Task: estimate the PET-MAD-S 1.6 (machine-learned potential) result for TaNb3As2P2 (space group Pmm2) (-2.4% biaxial strain in the (001) plane).
Answer: energy difference ΔE with respect to the unstrained lattice 19.08 meV per atom and mean biaxial stress (tension positive) -7.865 GPa

Q: What does PET-MAD-S 1.6 (machine-learned potential) give for ZrSi2O6 (space group C2) (uniaxially strained by +3.6% along [010])?
A: The energy difference ΔE with respect to the unstrained lattice is 3.061 meV per atom and the uniaxial stress σ (positive in tension) is 1.760 GPa.

Q: What does MACE-MPA-0 (machine-learned potential) give for θ-TaN (+2.4% biaxial strain parallel to (0001), zero out-of-plane strain)?
A: The energy difference ΔE with respect to the unstrained lattice is 36.76 meV per atom and the mean biaxial stress (tension positive) is 21.77 GPa.

Task: estimate the DFT-PBE result for InGaAl2Se6 (space group R3) (-1.2% biaxial strain in the (0001) plane).
Answer: energy difference ΔE with respect to the unstrained lattice 3.073 meV per atom and mean biaxial stress (tension positive) -1.760 GPa

Task: estimate the DFT-PBE result for Ru2IrCuAl4 (space group Pmmm) (+2.25% biaxial strain parallel to (100), zero out-of-plane strain) (remark: doubtful).
Answer: energy difference ΔE with respect to the unstrained lattice 16.28 meV per atom

Task: estimate the PET-OMat-S (machine-learned potential) result for Fe6PtNi5 (space group P4/mmm) (uniaxially strained by +1.6% along [110]).
Answer: energy difference ΔE with respect to the unstrained lattice 1.216 meV per atom and uniaxial stress σ (positive in tension) 2.098 GPa

Task: estimate the PET-OMat-S (machine-learned potential) result for Ga8P7As (space group F-43m) (biaxially strained by +1.5% in the (111) plane).
Answer: energy difference ΔE with respect to the unstrained lattice 4.954 meV per atom and mean biaxial stress (tension positive) 2.433 GPa

Q: What does GFN1-xTB (tight binding) give for InGaAs2 (space group P3m1) (biaxially strained by +1.5% in the (11-20) plane)?
A: The energy difference ΔE with respect to the unstrained lattice is 3.697 meV per atom and the mean biaxial stress (tension positive) is 1.574 GPa.

Q: What does PET-OMAD-S+D3(BJ) (machine-learned potential) give for Ag3AuI4 (space group P3m1) (-1.5% biaxial strain parallel to (0001), zero out-of-plane strain)?
A: The energy difference ΔE with respect to the unstrained lattice is 3.163 meV per atom and the mean biaxial stress (tension positive) is -1.249 GPa.

Q: What does PET-OMat-S (machine-learned potential) give for a sheet of VSnS4 (-0.75% biaxial strain in its plane)?
A: The energy difference ΔE with respect to the unstrained lattice is 1.099 meV per atom and the mean normal membrane stress (tension positive) is -0.657 N/m.

Task: estimate the SevenNet-l3i5 (machine-learned potential) result for CdSeO4 (space group Cmcm) (+2.25% strain along the [100] axis, no transverse cell relaxation).
Answer: energy difference ΔE with respect to the unstrained lattice 2.676 meV per atom and uniaxial stress σ (positive in tension) 2.410 GPa

Q: What does PET-MAD-S 1.6 (machine-learned potential) give for Ga2Al2B3As7 (space group I-4m2) (+2.4% strain along the [100] axis, no transverse cell relaxation)?
A: The energy difference ΔE with respect to the unstrained lattice is 5.558 meV per atom and the uniaxial stress σ (positive in tension) is 3.859 GPa.

Q: What does DFT (r2SCAN) give for a 2D sheet of In3GaSe3S (under an in-plane biaxial strain of +1.5%)?
A: The energy difference ΔE with respect to the unstrained lattice is 3.702 meV per atom and the mean normal membrane stress (tension positive) is 1.146 N/m.

Task: estimate the PET-MAD-S 1.6 (machine-learned potential) result for Mg5Hg3 (space group P6_3/mcm) (+1.5% [1-100]/[11-20] shear strain).
Answer: energy difference ΔE with respect to the unstrained lattice 0.433 meV per atom and τ 0.409 GPa

Task: estimate the PET-OMat-S (machine-learned potential) result for CSi7 (space group Amm2) (+1% strain along the [010] axis, no transverse cell relaxation).
Answer: energy difference ΔE with respect to the unstrained lattice 1.161 meV per atom and uniaxial stress σ (positive in tension) 2.110 GPa

Q: What does PET-OMat-S (machine-learned potential) give for Hf2W2N5 (space group C2/m) (biaxially strained by +3% in the (001) plane)?
A: The energy difference ΔE with respect to the unstrained lattice is 27.51 meV per atom and the mean biaxial stress (tension positive) is 12.38 GPa.

Task: estimate the PET-OMAD-S (machine-learned potential) result for Zn2AsBr (space group R3m) (uniaxially strained by +0.75% along [11-20]).
Answer: energy difference ΔE with respect to the unstrained lattice 0.328 meV per atom and uniaxial stress σ (positive in tension) 0.527 GPa

Q: What does DFT-PBEsol give for Tl2Ga2SeTe3 (space group Fmm2) (uniaxially strained by +1.5% along [100])?
A: The energy difference ΔE with respect to the unstrained lattice is 1.210 meV per atom and the uniaxial stress σ (positive in tension) is 0.950 GPa.

Task: estimate the PET-OMAD-S+D3(BJ) (machine-learned potential) result for MgZnO2 (space group P3m1) (biaxially strained by +2% in the (10-10) plane).
Answer: energy difference ΔE with respect to the unstrained lattice 4.602 meV per atom and mean biaxial stress (tension positive) 3.319 GPa

Q: What does DFT (LDA) give for Bi2Te3 (space group R-3m) (biaxially strained by -1.6% in the (0001) plane)?
A: The energy difference ΔE with respect to the unstrained lattice is 3.778 meV per atom and the mean biaxial stress (tension positive) is -1.172 GPa.

Task: estimate the SevenNet-l3i5 (machine-learned potential) result for InAl3As4 (space group R3m) (biaxially strained by -0.8% in the (0001) plane).
Answer: energy difference ΔE with respect to the unstrained lattice 1.213 meV per atom and mean biaxial stress (tension positive) -0.970 GPa

Q: What does CHGNet 0.3.0 (machine-learned potential) give for FeSe (space group P63/mmc) (+1.5% uniaxial strain along [1-100], other dimensions held)?
A: The energy difference ΔE with respect to the unstrained lattice is 2.699 meV per atom and the uniaxial stress σ (positive in tension) is 3.356 GPa.

Task: estimate the SevenNet-l3i5 (machine-learned potential) result for CdZnSn2O6 (space group R3) (+3.38% [1-100]/[0001] shear strain).
Answer: energy difference ΔE with respect to the unstrained lattice 0.945 meV per atom and τ 0.701 GPa

Task: estimate the SevenNet-l3i5+D3(BJ) (machine-learned potential) result for Ba2TiSnO6 (space group Amm2) (uniaxially strained by -1% along [001]).
Answer: energy difference ΔE with respect to the unstrained lattice 0.840 meV per atom and uniaxial stress σ (positive in tension) -1.966 GPa

Q: What does PBE+D3(BJ) give for Cu4OS (space group P-43m) (uniaxially strained by +2% along [111])?
A: The energy difference ΔE with respect to the unstrained lattice is -0.128 meV per atom and the uniaxial stress σ (positive in tension) is -0.166 GPa.

Task: estimate the DFT-PBEsol result for NiAg2Al5 (space group Pmm2) (biaxially strained by +2.4% in the (001) plane) (remark: doubtful).
Answer: energy difference ΔE with respect to the unstrained lattice 7.293 meV per atom

Task: estimate the MACE-MPA-0 (machine-learned potential) result for CoNi2Cu (space group P2/m) (-3.6% biaxial strain in the (010) plane).
Answer: energy difference ΔE with respect to the unstrained lattice 34.43 meV per atom and mean biaxial stress (tension positive) -14.21 GPa

Task: estimate the CHGNet 0.3.0 (machine-learned potential) result for zinc-blende SnGe (uniaxially strained by +1% along [111]).
Answer: energy difference ΔE with respect to the unstrained lattice -0.074 meV per atom and uniaxial stress σ (positive in tension) -0.094 GPa

Q: What does rigid-ion Morse (force field) give for TiO2-B (biaxially strained by -0.75% in the (100) plane) (remark: doubtful: it relaxed to a cell whose proportions differ from the given one's by over 8%)?
A: The energy difference ΔE with respect to the unstrained lattice is 0.814 meV per atom and the mean biaxial stress (tension positive) is -1.508 GPa.

Task: estimate the GFN1-xTB (tight binding) result for Pb5Se2Te3 (space group C2/m) (-0.5% biaxial strain in the (001) plane).
Answer: energy difference ΔE with respect to the unstrained lattice 0.798 meV per atom and mean biaxial stress (tension positive) -0.916 GPa

Task: estimate the DFT-PBEsol result for Li4AlGa3O8 (space group P1) (biaxially strained by -1.2% in the (001) plane).
Answer: energy difference ΔE with respect to the unstrained lattice 1.750 meV per atom and mean biaxial stress (tension positive) -1.915 GPa

Task: estimate the GFN1-xTB (tight binding) result for In4SbP3 (space group P-43m) (biaxially strained by +2.4% in the (001) plane).
Answer: energy difference ΔE with respect to the unstrained lattice 5.757 meV per atom and mean biaxial stress (tension positive) 1.367 GPa